Computed values

formula & space group & theory & average distance between Ni and its 8 nearest neighbours [Å] \\
\hline
Fe10CoNi & P-1 & DFT (r2SCAN) & 2.467 \\